| Formula | Symmetry | Case | Functional | Remark | Result |
|---|---|---|---|---|---|
| (001) surface of CuCl2 | - | reaction Cu(OH)* + Cl* + H2O(g) → Cu(OH)2* + HCl(g) at a top Cu atom (originally bonded to 4 Cl), lateral cell area of 1.67 nm² | RPBE//r²SCAN+rVV10 | not checked against measurements; a lower magnetic state may exist; its electronic state is in doubt | reaction energy of the ligand's uptake 0.39 eV |
| amorphous 2:1:3 indium-gallium-zinc oxide | - | O atom (bonded to 3 In and 1 Zn; 2.74 Å from the defect) at an O vacancy holding one H (charge +1; as H on metal; the missing O was bonded to 2 In and 2 Zn; nearest metals Zn at 1.8 Å, In at 2.0 Å, In at 2.5 Å, Zn at 2.7 Å and In at 3.5 Å) | r2SCAN | such values missed their lab check; a learned potential made the glass; the sign means little, as η is near 1 | ¹⁷O NMR quadrupolar coupling parameter C_Q -1.00 MHz; asymmetry ηQ of the quadrupole coupling tensor 0.94 |
| free-standing (001) slab of monoclinic (P21/c) ZrO2 with 6 cation layers | - | with 3 adsorbed H2O per face in a 27 Å² surface unit cell | r²SCAN+rVV10 | not checked against measurements | layer-averaged cation Bader charge (cation layer 1 from the surface, mean of top and bottom) 2.70 e; layer-averaged cation Bader charge (cation layer 2 from the surface, mean of top and bottom) 2.68 e; layer-averaged cation Bader charge (cation layer 3 from the surface, mean of top and bottom) 2.67 e |
| monoclinic HfO2 | P21/c | Ti on Hf's site next to interstitial N, net spin 1 μB at charge -2 and 0 μB at charge -3, in a metastable form at charge -2 | DD-r²SCAN | one charge is never the lowest (negative U); the same atoms are lower as another defect; such barriers missed their lab check, and real ones can be far lower | classical barrier for electron capture at charge state -2 (configuration-coordinate diagram) 0.65 eV; non-radiative electron-capture barrier by Marcus theory, starting from charge state -2 0.28 eV |
| Ta2AlC | P63/mmc, hexagonal | potassium atom occupying a tantalum lattice site | optB86b-vdW on r²SCAN geometries | not checked against measurements | defect formation energy of dissolved K, chemical potentials fixed by bulk K and bulk Ta 5.53 eV |
| zinc-blende SiGe | - | cobalt atom occupying a silicon lattice site, an ordered alloy, charge -1, spin 1, about Cs symmetry, nucleus: Co with 4 Ge at 2.36 to 2.41 Å, part of the defect and with the most spin | r²SCAN on HSE06 geometries | not checked against measurements | cobalt-59 electric quadrupole coupling constant eQV_zz/h 53.3 MHz |
| amorphous 10:1:1 indium-gallium-zinc oxide | - | O atom (bonded to 1 In and 3 Zn; 3.56 Å from the defect) at interstitial H (charge -1; as a hydroxyl; nearest metals Ga at 2.4 Å, In at 2.6 Å, In at 2.7 Å, In at 2.7 Å and In at 3.2 Å) | LAK on r²SCAN geometries | such values missed their lab check; a learned potential made the glass; metals trap two of the electrons, and in HSE06 such forms are almost never as stable as charge +1; includes a lasting rearrangement of the glass | ¹⁷O NMR quadrupolar coupling parameter C_Q 1.97 MHz |
| InAl3As4 | P-43m, cubic | barium atom occupying an indium lattice site, ordered structure, atoms exchanged with the bulk elements | rev-vdW-DF2 with HSE06 band edges | not checked against measurements | defect formation enthalpy with the Fermi energy at midgap 1.12 eV; equilibrium charge state for a mid-gap Fermi level -1 e |
| 4H-carborundum | - | pair made of a germanium atom occupying a silicon lattice site and a boron atom occupying a carbon lattice site, 4H polytype, charge 0, spin 1/2, on the hexagonal site of Si and the quasi-cubic site of C, about C1 symmetry, nucleus: B with 3 Si at 1.91 to 1.98 Å and 1 Ge at 2.01 Å, part of the defect and with the most spin | DD-PBE0 on HSE06 geometries | - | ¹¹B isotropic HFCC 9.42 MHz; axial part b of the boron-11 hyperfine tensor (where A∥ = a + 2b) 20.4 MHz; ¹¹B quadrupolar coupling constant CQ 1.99 MHz; site spin magnetisation (Voronoi-cell integration) 0.287 electrons |
| the gas-phase protolysis Ti(CH3)2Cp2 + HCOOH → Ti(HCOO)(CH3)Cp2 + CH4 | - | - | transition-state theory with Eckart tunneling on PW6B95-D3(BJ)//ωB97X-D3(BJ) | the same calculation in ωB97M-V missed its lab check on rates | log10 k at 100 °C (high-pressure limit, k in cm³ molecule⁻¹ s⁻¹) -19.3; log10 k at 200 °C (high-pressure limit, k in cm³ molecule⁻¹ s⁻¹) -18.5; log10 k at 300 °C (high-pressure limit, k in cm³ molecule⁻¹ s⁻¹) -17.9; log10 k at 400 °C (high-pressure limit, k in cm³ molecule⁻¹ s⁻¹) -17.5 |
| (111)-oriented germanium passivated with one hydrogen atom on each topmost atom | - | ordered monolayer of the alkyne C20H38 (Ge-H* + R-C≡CH → Ge-CH=CHR*, R = octadecyl) | optB88-vdW on rev-vdW-DF2 geometries | not checked against measurements; a small difference, which magnifies errors | grafting energy per additional molecule between grafting densities of 3.61 and 4.81 nm⁻² (negative = favourable) -4.4 eV |
| an intermediate of the gas-phase reaction Zr(N(CH3)2)4 + Si(NH2)4 → Zr(N(CH3)2)3(NH2) + Si(NH2)3(N(CH3)2) | - | singlet, with both the old and the new bonds; second reactant: a molecular model of an amino group; surface modeled: silicon nitride | ωB97X-D3(BJ) | - | entropy relative to the separated reactants at 298 K and 1 bar -238.9 J/(mol K); bond length d_Zr–N of the additional bond between the two reacting species 2.43 Å; Zr-N Mayer bond order (extra bond between the reactants) 0.37; overall charge on the first reactant's atoms by Hirshfeld (stockholder) partitioning -0.04 e |
| ZnInGaO4 (IGZO) | R3m, rhombohedral | interstitial aluminum atom, ordered approximant, net defect charge +3 e | PBEsol (partly with r²SCAN force constants) + T-matrix | not checked against measurements; the defect's scattering is probably a little low; a charged defect's resonance can depend on the cell's size; the real, disordered material conducts heat much less well | lowest resonance frequency of phonon scattering from scattering phase shifts, sharp and broad resonances alike 1.4 THz |
| AlN(0001) with its top Al layer fully capped by OH and H2O in a 3:1 ratio | - | Cl atom (bonded to Zr; accepting an H bond from O; one of 4 alike) of intact adsorbed ZrCl4, coverage = 1.00/nm2 | PBEsol ΔSCF on r²SCAN+rVV10 geometries | not checked against measurements; the slab has an unscreened polarization field; the surface is metastable, as it has a lower form; partly dissociated, with a bond stretched by over 18%; a bond of the surface opens | Cl 2p3/2 XPS chemical shift referenced to the Cl atom bonded to Zr in the free ZrCl4 molecule -3.22 eV |
| amorphous In-Ga oxide (In:Ga = 1:2) | - | O atom (bonded to 2 In and 1 Ga; 2.71 Å from the defect) at an O vacancy holding one H (charge -1; as H on metal; the missing O was bonded to 3 In and 1 Ga; nearest metals Ga at 1.8 Å, In at 2.2 Å, In at 2.4 Å, In at 2.7 Å and Ga at 2.8 Å) | HSE06 on r²SCAN geometries | such values missed their lab check; a learned potential made the glass; metals trap two of the electrons, and in HSE06 such forms are almost never as stable as charge +1; includes a lasting rearrangement of the glass | ¹⁷O NMR quadrupolar coupling parameter C_Q 5.35 MHz |
| ZnO (zinc monoxide) | - | interstitial sodium atom, charge state +1 | HSE06 (partly with r²SCAN force constants) + T-matrix | not checked against measurements; the defect's scattering is probably a little low; a charged defect's resonance can depend on the cell's size | lowest resonance frequency of phonon scattering from scattering phase shifts, sharp and broad resonances alike 2.7 THz |